Computed values

* ordered Ca2NBr0.5I0.5 in R-3m: DFT-PBEsol volume 21.0 Å^3/atom